{"formula": "Al3CuCoRhHf3", "sg": "P-6", "case": "neutral antisite Cu on the Hf sublattice (CuHf), relative to the pure elements, supercell of 27 atoms", "xc": "DFT-HSE06", "remark": "doubtful: it includes the strain energy of another functional's geometry", "energy of formation [eV]": 2.31}